When rhombohedral Co$_{2}$Pt$_{5}$Ir$_{3}$Si$_{5}$ (R3m, no. 160) is calculated with r2SCAN, the DOS within ~0.4 eV of E$_{F}$ is 0.836 states/eV per atom.
When W3Te4 (P63/m) is calculated with r2SCAN+SOC, the DOS within ~0.4 eV of E$_{F}$ is 0.566 states/eV per atom.
We ran rev-vdW-DF2 on trigonal Hf$_{3}$SnSe$_{7}$Te (P3m1, no. 156) (+2.4% biaxial strain in the (0001) plane, other dimensions held) (remark: doubtful: the average over energy may be far from the value at the Fermi level itself, and can even change the other way) and found that its DOS within ~0.4 eV of E$_{F}$ is 0.191 states/eV per atom.
When hexagonal V$_{5}$Ge$_{3}$ (P6$_{3}$/mcm, no. 193) (-2% uniaxial strain along [1-100]) is calculated with PBEsol, the DOS within ~0.4 eV of E$_{F}$ is 0.948 states/eV per atom, the degree of spin polarisation around E$_{F}$ is 2.19 %, the largest on-site spin moment is 0.387 Bohr magnetons, the energy difference ΔE with respect to the unstrained lattice is 2.430 meV atom⁻¹ and the tension-positive uniaxial stress is -3.764 GPa.
When orthorhombic NbCo$_{5}$ (Cmmm, no. 65) (spins ferromagnetic) is calculated with r2SCAN, the DOS within ~0.4 eV of E$_{F}$ is 0.758 states/eV per atom, the degree of spin polarisation around E$_{F}$ is -56.29 % and the largest on-site spin moment is 1.778 Bohr magnetons.
When tetragonal Mn$_{14}$CrCo (P4/mmm, no. 123) is calculated with r2SCAN-L, the DOS within ~0.4 eV of E$_{F}$ is 1.430 states/eV per atom.
We ran TPSS on orthorhombic WAu$_{3}$ (Pmmn, no. 59) and found that its DOS within ~0.4 eV of E$_{F}$ is 0.995 states/eV per atom.
We ran rVV10+SOC on rhombohedral Zr$_{3}$WSe$_{8}$ (R$\bar{3}$m, no. 166) and found that its DOS within ~0.4 eV of E$_{F}$ is 0.456 states/eV per atom.
When orthorhombic Ti$_{3}$Rh$_{6}$SnGe$_{2}$ (Immm, no. 71) is calculated with PBEsol, the DOS within ~0.4 eV of E$_{F}$ is 0.535 states/eV per atom.
We ran r2SCAN on monoclinic NbW$_{3}$Ni$_{4}$Ge$_{4}$ (Pm, no. 6) (+1.5% biaxial strain in the (001) plane, other dimensions held) and found that its DOS within ~0.4 eV of E$_{F}$ is 0.441 states/eV per atom, its energy difference ΔE with respect to the unstrained lattice is 9.326 meV atom⁻¹ and its average of the two in-plane principal stresses (tension taken as positive) is 7.014 GPa.
We ran optPBE-vdW on orthorhombic Y$_{9}$ZnGa$_{2}$ (Cmmm, no. 65) and found that its DOS within ~0.4 eV of E$_{F}$ is 1.191 states/eV per atom.
We ran LDA on rhombohedral Cr$_{6}$AgSe$_{8}$ (R$\bar{3}$, no. 148) and found that its DOS within ~0.4 eV of E$_{F}$ is 0.668 states/eV per atom.
We ran HSE12s on tetragonal ZrV$_{2}$WN$_{2}$ (P4mm, no. 99) and found that its DOS within ~0.4 eV of E$_{F}$ is 0.393 states/eV per atom.
We ran LDA on tetragonal UNi$_{2}$Ge$_{2}$ (I4/mmm, no. 139) (+3% biaxial strain in the (100) plane) and found that its DOS within ~0.4 eV of E$_{F}$ is 1.745 states/eV per atom and its largest on-site spin moment is 1.762 Bohr magnetons.
When orthorhombic Co$_{6}$Ga$_{5}$Ge (Cmmm, no. 65) (no spin) is calculated with PBEsol, the DOS within ~0.4 eV of E$_{F}$ is 0.702 states/eV per atom and the energy relative to the ferromagnetically initialized state is 11.38 meV per Co atom.
When orthorhombic WAlO$_{4}$ (Immm, no. 71) (at 20 GPa) is calculated with r2SCAN (remark: doubtful: the cells may differ in a second way, such as a distortion that only some of them made, so their differences needn't come from the stated change), the DOS within ~0.4 eV of E$_{F}$ is 0.460 states/eV per atom.
We ran r2SCAN on orthorhombic ScCoBC (Pmc2$_{1}$, no. 26) and found that its DOS within ~0.4 eV of E$_{F}$ is 0.561 states/eV per atom and its ΔE vs. Pmm2 order is -45.82 meV atom⁻¹.
When orthorhombic LaFe$_{2}$Si$_{2}$N (Cmmm, no. 65) is calculated with r2SCAN (remark: not the ground state), the DOS within ~0.4 eV of E$_{F}$ is 0.604 states/eV per atom and the largest on-site spin moment is 2.143 Bohr magnetons.
When monoclinic Cr$_{2}$NbVO$_{8}$ (P2/m, no. 10) (on the lattice of Ti2NbVO8) is calculated with PBEsol, the DOS within ~0.4 eV of E$_{F}$ is 0.337 states/eV per atom, the degree of spin polarisation around E$_{F}$ is 95.73 % and the largest on-site spin moment is 2.450 Bohr magnetons.
We ran vdW-DF-cx on Mo4Rh8Co3Ir (Cm) and found that its DOS within ~0.4 eV of E$_{F}$ is 0.871 states/eV per atom, its degree of spin polarisation around E$_{F}$ is 0.10 % and its largest on-site spin moment is 0.723 Bohr magnetons.
We ran r2SCAN on Pd7Ge2Si2 (P3m1) and found that its DOS within ~0.4 eV of E$_{F}$ is 0.311 states/eV per atom.
When PdNi6Au3Sn2 (P-3m1) is calculated with PBEsol, the DOS within ~0.4 eV of E$_{F}$ is 0.750 states/eV per atom.
When TiVPt2Se8 (P2/m) (on the lattice of ZrVPt2Se8) is calculated with rVV10, the DOS within ~0.4 eV of E$_{F}$ is 0.534 states/eV per atom, the degree of spin polarisation around E$_{F}$ is 33.62 % and the largest on-site spin moment is 1.350 Bohr magnetons.
We ran PBEsol on Zr2Nb3CrN6 (P3m1) (no spin) and found that its DOS within ~0.4 eV of E$_{F}$ is 0.493 states/eV per atom.